Simulation summary

Within r2SCAN+rVV10, C4H8Cl4O2Te (space group Cmcm) is found to have an electron mass (along c) of 0.60 m_e, an electron mass (along b) of 7.7 m_e and an electron mass (along a) of 15 m_e.
Within r²SCAN, La5Sn11 (space group Immm, no. 71) is found to have a plasma frequency of 3.57 eV, a rms Fermi velocity of 5.70 ×10⁵ m/s, a resistivity times mean free path of 25.0 ×10⁻¹⁶ Ω m², a lowest plasma frequency of 1.71 eV, a highest plasma frequency of 4.54 eV and a resistivity times mean free path along best axis of 16.1 ×10⁻¹⁶ Ω m².